Simulation summary

Q: What does r2SCAN give for the (101) facet of tetragonal ScFe2Ir4Zn intermetallic (space group P4/mmm)?
A: The E_surf is 2.5 J m⁻².

Task: estimate the r²SCAN+rVV10 result for the (311) facet of cubic In5SnBi3 intermetallic (space group P-43m).
Answer: E_surf 0.5 J m⁻²